DFT results

InAl (space group Pmmn) was studied in r2SCAN (remark: doubtful: it includes the strain energy of another functional's geometry), where its configurational energy (Pmma ordering taken as zero) equals -53.19 meV per atom.
V4TaZr (space group I-4m2) was studied in PBEsol, where its configurational energy (Pmma ordering taken as zero) equals 12.78 meV per atom.
Sr3Ca3Zn2 (space group P2/m) was studied in BEEF-vdW (remark: doubtful: it includes the strain energy of another functional's geometry), where its configurational energy (Pmma ordering taken as zero) equals -0.353 meV per atom.